| crystal | space group | case | functional | remark | result |
|---|---|---|---|---|---|
| C8H12N4 | P-1 | +2.4% uniaxial strain along [001], other dimensions held | r2SCAN+D3(BJ) | doubtful | hole mass (harmonic mean over directions) 8.227 m_e |
| Cs2CaSnO4 | No. 10 | - | PBEsol | - | hole mass (harmonic mean over directions) 1.163 m_e |
| C14H4Se12 | P21 | on the lattice of C14H4S12 | r2SCAN+D3(BJ) | - | hole mass (harmonic mean over directions) 0.872 m_e |
| Ca2AuO2Cl | No. 166 | +2% equibiaxial strain in (0001) | PBEsol | doubtful | hole mass (harmonic mean over directions) 6.550 m_e |
| Mg2In2S3Te2 | No. 164 | - | rSCAN | - | hole mass (harmonic mean over directions) 0.300 m_e |
| C4H5IN2O | No. 2 | -3% equibiaxial strain in (010) | r2SCAN+D3(BJ)-ATM | - | hole mass (harmonic mean over directions) 3.070 m_e; energy relative to the unstrained cell 1.938 meV/atom; mean in-plane stress, positive in tension -0.940 GPa |
| HgMg3Se2Te2 | R3m | - | LDA | - | hole mass (harmonic mean over directions) 0.216 m_e |
| Ga5AlP2As4 | Pmm2 | +1.8% shear strain between [010] and [001] | SCAN | - | hole mass (harmonic mean over directions) 0.185 m_e; energy relative to the unstrained cell 1.387 meV/atom; shear stress 1.123 GPa |
| LiBrI6 | No. 166 | - | HSE06 | doubtful | hole mass (harmonic mean over directions) 1.600 m_e |
| Ac2HfN2S2 | No. 139 | +3% uniaxial deformation along [001], cell otherwise fixed | r2SCAN | doubtful | hole mass (harmonic mean over directions) 0.385 m_e |
| CSe2 | No. 205 | at 2 GPa | rVV10 | - | hole mass (harmonic mean over directions) 0.801 m_e |
| orthorhombic L-cysteine (C3H7NO2S) | - | - | HSE06+D3(BJ) | doubtful | hole mass (harmonic mean over directions) 8.908 m_e |